Simulation summary

Calculations on Ag5RhSc6 (Cmmm, #65) with r²SCAN yield an absorption cross section per unit volume of a small sphere in water from 400 to 700 nm of 26 μm²/μm³ and an absorption cross section per unit volume of a small sphere in water from 700 to 1350 nm of 9.1 μm²/μm³.
With r2SCAN shifted to the HSE06 gap, we obtain for AgScSnSe3 (Cmcm) a RI (long-wavelength limit) of 3.30, a high-frequency dielectric constant of 10.9, a n(589 nm) of 4.56, a birefringence Δn at long wavelengths of 0.146, a double refraction for 589 nm light of 0.744 and a direct absorption edge (α = 1 μm⁻¹) of 1.82 eV.
Calculations on CaHf8S16 (P-3m1, #164) with HSE yield a calculated bandgap of 0.00 eV.
Calculations on RbPO3 (Pnma) with r²SCAN yield an electron effective mass for density of states calculations of 0.51 m_e, a NC (300 K) of 9.2e+18 cm⁻³, a CB1–CB2 separation of 0.91 eV, an effective mass of holes of 7.0 m_e, a valence-band density-of-states effective mass of 13 m_e and a Nv at 300 K of 1.2e+21 cm⁻³.
With r²SCAN, we obtain for Au8Pd2Sc (C2/m, #12) a calculated Eg^SOC of 0.00 eV.
Calculations on V2CoPt3 (Cmmm) with r²SCAN yield a product of resistivity and electron mean free path along the least favourable axis of 49.4 ×10⁻¹⁶ Ω m².
With r²SCAN, we obtain for Al3AuSi2Sr3 (P-62m, #189) a mean net atomic charge of Sr from Bader analysis of 1.30 e, a mean net atomic charge of Au from Bader analysis of -2.35 e, a mean net atomic charge of Al from Bader analysis of 0.74 e and a mean net atomic charge of Si from Bader analysis of -1.88 e.
Calculations on Nb12MoAl3 (Pmmm) with r²SCAN yield a lightness in the CIE L*a*b* color space of 83, a CIELAB red-green coordinate a* of 0.00, a b* (CIELAB color) of 4 and a colour coordinate C* (CIELAB) of 4.
Calculations on Br3CrRb (P-1, #2) with HSE yield a calculated minimum direct band gap of 2.86 eV.
Calculations on H (hydrogen) (Pa-3, #205) with r2SCAN+rVV10 yield a closest H–H contact distance of 0.74 Å.
Calculations on Al6GaZn5 (C2/m, #12) with r²SCAN yield a volume of 15.4 Å3/atom.
With r²SCAN, we obtain for FeGa2MnRh4 (P4/mmm, #123) an average interband ε₂ between 800 and 2500 nm of 22.
Calculations on BaZrAs2 (R-3m) with r2SCAN+rVV10 yield an absorption cross section per unit volume of a small sphere in water from 400 to 700 nm of 14 μm²/μm³ and an absorption cross section per unit volume of a small sphere in water from 700 to 1350 nm of 5.7 μm²/μm³.
With r²SCAN, we obtain for Al11LaRu (C2/m, #12) a second-order elastic constant C44 of 47.5 GPa, a second-order elastic constant C55 of 53.9 GPa, a second-order elastic constant C66 of 64.6 GPa, a second-order elastic constant C15 of -2.0 GPa, a second-order elastic constant C25 of -11.8 GPa and a second-order elastic constant C35 of 5.3 GPa.
With r²SCAN, we obtain for Al4BaZn9 (I4/mcm, #140) an optical reflectivity R at 450 nm of 73 %, an optical reflectivity R at 550 nm of 69 %, an optical reflectivity R at 633 nm of 70 % and an optical reflectivity R at 650 nm of 71 %.
With r²SCAN, we obtain for AgRhPuO6 (C2/c) a net magnetic moment μ of 0.14 μ_B/atom.